Q: What does MACE-MPA-0+D3(BJ) (machine-learned potential) give for InGa5As6 (Pmm2) (+6.75% shear strain between [001] and [100])?
A: The energy relative to the unstrained cell is 15.09 meV/atom and the shear stress is 2.991 GPa.

Task: estimate the LDA result for wurtzite AlN (P63mc, hexagonal) ((10-10)-plane biaxial strain: -0.8%).
Answer: energy relative to the unstrained cell 1.757 meV/atom and mean in-plane stress, positive in tension -3.389 GPa

Q: What does PET-OMAD-S+D3(BJ) (machine-learned potential) give for W4SSe7 (Pm) (+1% biaxial strain in the (001) plane)?
A: The energy relative to the unstrained cell is 2.969 meV/atom and the mean in-plane stress, positive in tension is 2.542 GPa.

Q: What does MACE-MPA-0 (machine-learned potential) give for Zr6NbN7 (R-3m) (-0.5% biaxial strain in the (0001) plane)?
A: The energy relative to the unstrained cell is 0.710 meV/atom and the mean in-plane stress, positive in tension is -1.891 GPa.

Task: estimate the GGA-PBEsol result for ordered Hf0.25Zr0.75O2 (P-4m2, tetragonal) (uniaxial strain ε = +2% along [110]).
Answer: energy relative to the unstrained cell 5.643 meV/atom and uniaxial stress, positive in tension 8.503 GPa

Task: estimate the GGA-PBE result for rocksalt GaN ((001)-plane biaxial strain: -4.5%).
Answer: energy relative to the unstrained cell 48.39 meV/atom and mean in-plane stress, positive in tension -19.41 GPa

Q: What does Stillinger-Weber (force field) give for a nanosheet of ordered W0.5Mo0.5Se2 (biaxial in-plane strain ε = -0.8%)?
A: The energy relative to the unstrained cell is 1.875 meV/atom and the mean in-plane stress, positive in tension is -1.208 N/m.

Task: estimate the PBE+D3(BJ) result for Na6PBi (R-3m) (+3.6% biaxial strain in the (0001) plane).
Answer: energy relative to the unstrained cell 11.51 meV/atom and mean in-plane stress, positive in tension 2.036 GPa

Task: estimate the PBE+D3(BJ) result for ordered Al0.5Ga0.5N (P4/mmm, tetragonal) (uniaxial strain ε = +0.5% along [110]).
Answer: energy relative to the unstrained cell 0.201 meV/atom and uniaxial stress, positive in tension 1.450 GPa

Task: estimate the LDA result for h-BN (P63/mmc) (+3% uniaxial strain along [11-20]).
Answer: energy relative to the unstrained cell 20.29 meV/atom and uniaxial stress, positive in tension 25.01 GPa

Task: estimate the MACE-MPA-0+D3(BJ) (machine-learned potential) result for orthorhombic ZnSb (Pbca) (+2% uniaxial strain along [100]).
Answer: energy relative to the unstrained cell 1.594 meV/atom and uniaxial stress, positive in tension 1.052 GPa

Q: What does PET-OMAD-S (machine-learned potential) give for a sheet of MgSn2O3 (+2% uniaxial strain along a shortest lattice vector)?
A: The energy relative to the unstrained cell is 3.445 meV/atom and the uniaxial stress, positive in tension is 1.472 N/m.

Task: estimate the SevenNet-0 (machine-learned potential) result for Lu4ScGaAl2O12 (R3) (+1.2% uniaxial strain along [1-100]).
Answer: energy relative to the unstrained cell 1.094 meV/atom and uniaxial stress, positive in tension 2.492 GPa

Task: estimate the PET-MAD-S 1.6 (machine-learned potential) result for CuPb4Se4S4 (R3m, rhombohedral) ((0001)-plane biaxial strain: +2.4%).
Answer: energy relative to the unstrained cell 6.348 meV/atom and mean in-plane stress, positive in tension 1.527 GPa

Q: What does PBE+D3(BJ) give for HfPtSe4 (P2/m, monoclinic) (+3% (100) biaxial strain, out-of-plane dimension fixed)?
A: The energy relative to the unstrained cell is 15.52 meV/atom and the mean in-plane stress, positive in tension is 3.665 GPa.

Task: estimate the GGA-PBE result for HgZnTe2 (R3m) (+3.6% biaxial strain in the (11-20) plane, other dimensions held).
Answer: energy relative to the unstrained cell 21.30 meV/atom and mean in-plane stress, positive in tension 2.694 GPa

Task: estimate the PET-MAD-S 1.6 (machine-learned potential) result for A-type La2O3 (uniaxial strain ε = -2% along [1-100]).
Answer: energy relative to the unstrained cell 1.422 meV/atom and uniaxial stress, positive in tension -1.512 GPa

Q: What does SevenNet-0 (machine-learned potential) give for ordered Ta0.25Nb0.75Co3 (Pmm2, orthorhombic) (uniaxial strain ε = -3.6% along [010])?
A: The energy relative to the unstrained cell is 7.190 meV/atom and the uniaxial stress, positive in tension is -5.744 GPa.

Task: estimate the PET-OMat-S (machine-learned potential) result for LaYGa2O6 (R32, rhombohedral) (uniaxial strain ε = +1% along [0001]).
Answer: energy relative to the unstrained cell 0.815 meV/atom and uniaxial stress, positive in tension 2.204 GPa

Task: estimate the Stillinger-Weber (force field) result for CdHgS2 (P3m1) (+2.4% biaxial strain in the (10-10) plane).
Answer: energy relative to the unstrained cell 10.50 meV/atom and mean in-plane stress, positive in tension 2.767 GPa

Task: estimate the SevenNet-l3i5 (machine-learned potential) result for PdNiGe2 (Pmc21, orthorhombic) (-2.25% strain along [010], no Poisson relaxation).
Answer: energy relative to the unstrained cell 3.922 meV/atom and uniaxial stress, positive in tension -3.774 GPa

Task: estimate the PET-OMat-S (machine-learned potential) result for Ta5W2C7 (R-3m, rhombohedral) ((0001)-plane biaxial strain: +2.25%).
Answer: energy relative to the unstrained cell 17.28 meV/atom and mean in-plane stress, positive in tension 10.98 GPa

Q: What does PET-OMat-S (machine-learned potential) give for monoclinic MnV2O6 ((010)-plane biaxial strain: -3%)?
A: The energy relative to the unstrained cell is 8.782 meV/atom and the mean in-plane stress, positive in tension is -4.558 GPa.

Q: What does r²SCAN give for ordered Hf0.75Zr0.25O2 (P-42m, tetragonal) (-2.25% (001) biaxial strain, out-of-plane dimension fixed) (remark: doubtful)?
A: The energy relative to the unstrained cell is 23.31 meV/atom.